First-principles data

Within rev-vdW-DF2, a substitutional Sc atom in the top layer of Rh(111) (remark: this method missed its lab check on pure metals) is found to have a formation energy of substitutional Sc on the Rh site (referenced to the elemental solids) of -2.60 eV and an impurity segregation energy, E(this site) − E(same site type 4.3 Å deep) of -0.61 eV.
Zn in place of one Ni atom 5.2 Å below the ferromagnetic Ni(100) surface was studied in BEEF-vdW on rescaled rev-vdW-DF2 geometries (remark: the same calculation in rev-vdW-DF2 missed its lab check on pure metals), where its substitution energy ΔE_sub (Zn source: solid Zn, Ni sink: bulk ferromagnetic Ni) equals -0.44 eV.
Zr in place of one Si atom in the top plane of the Si-terminated PtSi(011) surface (axes b < a < c) was studied in rev-vdW-DF2 (remark: this method missed its lab check on pure metals), where its formation energy of substitutional Zr on the Si site (referenced to the elemental solids) equals 0.15 eV and its impurity segregation energy, E(this site) − E(same site type 5.1 Å deep) equals -0.16 eV.
one tungsten atom incorporated on the silicon sublattice of Ti₅Si₃ at 2.6 Å below the Si/Ti-terminated (0001) face was studied in r2SCAN+rVV10 on rescaled rev-vdW-DF2 geometries (remark: the same calculation in rev-vdW-DF2 missed its lab check on pure metals; the slab may have a lower magnetic state), where its formation energy of substitutional W on the Si site (referenced to the elemental solids) equals 3.07 eV.
Within BEEF-vdW on rescaled rev-vdW-DF2 geometries, Mg in place of one Si atom 5.0 Å below the Si/Ti-terminated TiSi(210) surface (axes b < c < a) (remark: the same calculation in rev-vdW-DF2 missed its lab check on pure metals) is found to have a formation energy of substitutional Mg on the Si site (referenced to the elemental solids) of 2.67 eV.
Within r²SCAN, Cu-site Ga in amorphous Cu₅₀Ta₅₀ (mean over sites) (remark: not checked against measurements; a learned potential made the glass; only 2 sites gave a value) is found to have a substitutional formation energy referenced to bulk Ga and bulk Cu of -0.61 eV.
Zn_Ti in Ti(0001) (site depth 2.2 Å) was studied in r2SCAN+rVV10 on rescaled rev-vdW-DF2 geometries (remark: the same calculation in rev-vdW-DF2 missed its lab check on pure metals; magnetic, but relaxed without spin), where its formation energy of substitutional Zn on the Ti site (referenced to the elemental solids) equals -0.24 eV and its impurity segregation energy, E(this site) − E(same site type 4.5 Å deep) equals 0.16 eV.
Within RPBE on rescaled rev-vdW-DF2 geometries, substitutional Rh on one Al site 4.0 Å below the Al-terminated Al₃Ta(110) surface (remark: the same calculation in rev-vdW-DF2 missed its lab check on pure metals) is found to have a formation energy of substitutional Rh on the Al site (referenced to the elemental solids) of 0.62 eV.
Within BEEF-vdW on rescaled rev-vdW-DF2 geometries, Ag_Mo in Mo(100) (site depth 3.0 Å) (remark: the same calculation in rev-vdW-DF2 missed its lab check on pure metals) is found to have a formation energy of substitutional Ag on the Mo site (referenced to the elemental solids) of 2.03 eV and an impurity segregation energy, E(this site) − E(same site type 4.6 Å deep) of -0.14 eV.
Within rev-vdW-DF2, a single Br-for-Ti substitution 4.6 Å deep in the Si/Ti-terminated C54-TiSi₂(131) slab (axes a < b < c, Br relaxes off the site) (remark: this method missed its lab check on pure metals; a host atom moved far off its site; metastable, as a structure with a displaced host atom lies lower) is found to have an E_f(Br_Ti) vs. HBr(g) − 0.5 H₂(g) and solid Ti of 5.28 eV.
Ru substituted for one Mo atom 2.3 Å beneath the Mo/Si-terminated tetragonal MoSi₂(110) surface was studied in rev-vdW-DF2 (remark: this method missed its lab check on pure metals), where its formation energy of substitutional Ru on the Mo site (referenced to the elemental solids) equals 0.14 eV and its impurity segregation energy, E(this site) − E(same site type 4.6 Å deep) equals -0.23 eV.
Within BEEF-vdW on rescaled rev-vdW-DF2 geometries, the Nb_Rh defect 4.3 Å beneath the Al/Rh-terminated (110) surface of RhAl (remark: the same calculation in rev-vdW-DF2 missed its lab check on pure metals) is found to have a formation energy of substitutional Nb on the Rh site (referenced to the elemental solids) of 3.11 eV.